Computed values

Task: estimate the r2SCAN+rVV10 result for a perovskite cell of 8 SrTiO3 units with 3 of its strontium atoms replaced by barium (one quasi-random cell, stress-free, space group Cm, pseudocubic axes a ≤ b ≤ c) (remark: this method missed its lab check; the cell is polar, so this may be a frozen ferroelectric's response; omits the quantum motion that keeps real SrTiO3 non-polar).
Answer: soft-mode frequency along the a axis 98 1/cm, wavenumber of the soft transverse optical phonon polarised along b 125 1/cm, soft TO mode frequency for E ∥ c 125 1/cm, soft-mode share of the a-axis lattice permittivity 0.16, relative contribution of the soft mode to the lattice dielectric constant along b 0.21 and ratio of the soft-mode dielectric strength to the ionic permittivity along c 0.21

Q: What does r2SCAN ΔSCF on r2SCAN+rVV10 geometries give for a surface Ga atom (bonded to 6 O; 3.2 Å below the surface's top heavy atom; one of 4 alike) of (010)-oriented β-Ga2O3 with a hydroxylated surface (terminal OH: 5.8 × 10¹⁴ cm⁻², bridging OH: 5.8 × 10¹⁴ cm⁻²) (remark: its lab check passed, but had no case like this)?
A: The ΔBE(Ga 2p3/2) vs. the substrate peak is 0.00 eV, the initial-state Ga 2p3/2 chemical shift referenced to the substrate signal is -0.12 eV and the ΔBE_final(Ga 2p3/2) vs. substrate peak is 0.12 eV.

Task: estimate the HSE06 (relaxed in HSE06) result for N on O's site in amorphous InGaZnO4 of low density (5.24 g/cm³) (at an O site originally bonded to Ga at 1.81 Å, Ga at 1.85 Å, Zn at 2.01 Å) (remark: a learned potential made the glass; not checked against measurements, and a related check on crystals missed; one site in one model; may include the glass's own relaxation).
Answer: (0/+) defect level below the bottom of the conduction band 1.28 eV and (0/+) defect level above the top of the valence band 1.26 eV

Task: estimate the r2SCAN+rVV10 result for O_1 on Cu(111) (remark: not checked against measurements).
Answer: Ead, free-atom reference (negative for exothermic adsorption) -4.575 eV

Q: What does HSE06 ΔSCF on r2SCAN+rVV10 geometries give for a surface Mg atom (bonded to 5 O; 1.1 Å below the adsorbate-free surface's top heavy atom; one of 3 alike) beside the adsorbed product of the step OH* + EtSH → SEt* + H2O on hydroxylated MgO(111) (13.1 bridging OH/nm²) (coverage 1.09 per nm²) (remark: its lab check passed, but had no case like this; its calibration, in a metal, may not carry over; the product may have lower forms)?
A: The binding energy Eb of the magnesium 2p3/2 level with respect to the vacuum level of the surface without adsorbates (calibrated to one measured line) is 51.76 eV.

Q: What does RPBE//rev-vdW-DF2 give for the reaction MoF5* + SiI3* → MoF4* + SiFI3* on Si-terminated Mo3Si(110) (remark: this method puts whole depositions too far uphill; a bond is so stretched that an adsorbate may be little more than its pieces)?
A: The surface reaction energy ΔE, each adsorbate in its own cell is -0.68 eV.

Task: estimate the ωB97X-D3(BJ) result for a reaction intermediate of Ru(CH2CHCHCH2)(CO)2 + H2 → RuH2(CH2CHCHCH2)(CO)2 (oxidative addition, gas phase) (singlet, with both the old and the new bonds).
Answer: distance between the two H atoms of the breaking bond 0.88 Å, Mayer BO for the H-H bond that undergoes cleavage 0.60, r(Ru–H) for the shorter of the bonds formed in the reaction 1.75 Å, MBO of the shorter Ru–H bond formed by the reaction 0.35, r(Ru–H) for the longer of the bonds formed in the reaction 1.76 Å and Mayer bond order (MBO) of the longer Ru–H bond made in the reaction 0.35

Q: What does r²SCAN give for an O atom (bonded to 3 In and 1 Ga; 3.22 Å from the defect) at interstitial H (charge -1; as a hydroxyl; nearest metals Ga at 2.4 Å, Ga at 2.5 Å, In at 2.7 Å, In at 2.7 Å and Ga at 2.7 Å) in a-InGaO (In:Ga = 1:1) (remark: such values missed their lab check; a learned potential made the glass; metals trap two of the electrons, and in HSE06 such forms are almost never as stable as charge +1; includes a lasting rearrangement of the glass)?
A: The electric quadrupole coupling constant C_Q of the O-17 nucleus is -2.36 MHz and the EFG asymmetry parameter η is 0.35.